Calculated properties

Within GGA-PBEsol, Ru5TaSi4 in P4/mmm (+1.5% biaxial strain in the (110) plane, other dimensions held) is found to have an electronic DOS in a window of about ±0.2 eV centered on the Fermi energy of 0.393 states/eV per atom and a half-trace of the in-plane stress tensor (compression negative) of 8.477 GPa. SnZrS2Te2 in P3m1 (+0.75% uniaxial strain along [11-20]) was studied in LDA, where its cell volume per atom equals 25.7 Å^3/atom.